r²SCAN+rVV10 gives Cu2PSe4F (P-1) a magnetic moment of 0.00 μB/atom.
DFT-r2SCAN gives Sc2SbSe (Pmmn) an E_form of -1.46 eV atom⁻¹.
r²SCAN+rVV10 gives ScNbO3 (Pca21) an E_form of -3.30 eV atom⁻¹.
DFT-r2SCAN gives Hf6Nb2Mn11 (P-6m2) (remark: the magnetic order is undecided) a maximum on-site magnetic moment of 3.11 μ_B, a magnetization of 0.08 T and a magnitude of the spin polarization at the Fermi level of 19 %.
r²SCAN+rVV10 gives Cu3ZnTe4 (Cm) a bulk elastic modulus of 57 GPa.
r²SCAN+U gives Sr2ZnCoO4 (P21/m) an E_form of -2.27 eV atom⁻¹.
r²SCAN+U gives InWO4 (Cmmm) an E_form of -2.08 eV atom⁻¹.
a learned potential, on a structure that the potential relaxed and DFT didn't predicts that Li2BaNiCuN2 (I-4m2) has a MLIP-relaxed volume (no DFT relaxation) of 14.06 Å^3/atom, a formation energy from a machine-learning potential on its own relaxed structure without DFT relaxation of -0.397 eV atom⁻¹ and a machine-learned force field energy above the hull of competing phases (MLFF-optimised geometry, not optimised by DFT) of 19 meV atom⁻¹.
DFT-r2SCAN gives Dy2Mn3Si (R-3m) an E_form of -0.31 eV atom⁻¹.
DFT-r2SCAN gives InZr3N5 (Cm) a computed direct band gap of 1.14 eV.
DFT-PBEsol gives MnFeNi2B2 (P-42m) (remark: the magnetic order is undecided) a maximum on-site magnetic moment of 1.42 μ_B, a magnetization of 0.00 T, a magnitude of the spin polarization at the Fermi level of 0.00 % and an energetic preference for ferromagnetism over the lowest-lying alternative ordering of -2 meV per magnetic atom.
r²SCAN+U predicts that CuCd4O5 (C2/m) has a magnetic moment of 0.00 μB/atom.
DFT-r2SCAN predicts that MnFe5 (P6/mmm) has a mass per unit volume of 6.74 g/cm3, an energy relative to the most stable decomposition products of 313 meV atom⁻¹, a cohesion energy of 4.11 eV atom⁻¹ and a density of states at the Fermi energy of 1.03 per eV per atom.
r²SCAN+rVV10 predicts that HfGeF8 (P21/c) has a magnetic moment of 0.00 μB/atom.
DFT-r2SCAN predicts that YV6W (P21/m) has a mass per unit volume of 7.46 g/cm3, an energy relative to the most stable decomposition products of 50 meV atom⁻¹, a cohesion energy of 4.99 eV atom⁻¹ and a density of states at the Fermi energy of 1.22 per eV per atom.
DFT-r2SCAN predicts that the (120) surface plane of LiSiB6 (Cmce) has an E_surf of 2.57 J m-2.
DFT-r2SCAN predicts that CuAlTeSe (Cc) has an elastic shear modulus of 29 GPa and an E-modulus of 76 GPa.
DFT-r2SCAN predicts that ScAl2N3 (P3m1) has an E_form of -1.77 eV atom⁻¹.
r²SCAN+U fit to orders, Monte Carlo predicts that ZnCo4Fe6GeO16 (Cm) (transition: Curie) has a Curie temperature T_C by total-energy mapping of 215 K.
r²SCAN+rVV10 predicts that the (110) surface of Sn3Sb2Se3 (Pm-3m) has a work function of 4.13 eV.
DFT-HSE06 predicts that Li2RuNbO6 (Pc) has a computed direct band gap of 2.13 eV.
DFT-r2SCAN gives Ga2WN4 (P3m1) a volume per atom of 11.6 Å^3/atom.
r²SCAN+rVV10 predicts that the (331) surface plane of SrHgSn (F-43m) has an E_surf of 0.84 J m-2.
DFT-r2SCAN gives the (110) surface plane of WMn5Al2 (P4/mmm) an E_surf of 2.09 J m-2.
r²SCAN+U+rVV10 predicts that FeTiSnO6 (P-31c) has a mass per unit volume of 5.38 g/cm3, an energy relative to the most stable decomposition products of 247 meV atom⁻¹ and a density of states at the Fermi energy of 0.38 per eV per atom.
DFT-r2SCAN predicts that the (010) surface plane of monoclinic ZnWO4 has an E_surf of 0.47 J m-2.
r²SCAN+rVV10 predicts that Ru2AgP3 (Cmc21) (no spin) has an E_form of -0.51 eV atom⁻¹.
r²SCAN+U predicts that CuFeSc2O6 (C2/m) has an E_form of -2.56 eV atom⁻¹.
DFT-r2SCAN gives CoAl3O6 (R3) a bulk elastic modulus of 259 GPa.
DFT-r2SCAN predicts that KBaSr4Ti4V2N12 (P4mm) has a computed energy gap of 0.00 eV.
r²SCAN+U predicts that Ni2MnO4 (P-1) has a mass per unit volume of 5.47 g/cm3.
DFT-r2SCAN gives BiRh2IrO6 (Cmmm) a volume per atom of 11.8 Å^3/atom.